At the r2SCAN with HSE06 band edges level, Ir on Ta's site in B-Ta2O5 [C2/c] shows a photoluminescence linewidth at room temperature for recombination of a valence-band hole with the defect in charge state -1 of 0.58 eV.